Computed values

compound & symmetry & system & method & remark & top zone-centre optical mode [cm⁻¹] \\
\hline
Fe$_{2}$Ni intermetallic & No. 12 & - & MEAM (force field) & without LO-TO splitting & 274 \\
InGaSSe & - & two-dimensional crystal, -1.5% biaxial strain in its plane & GGA-PBE & without LO-TO splitting & 315 \\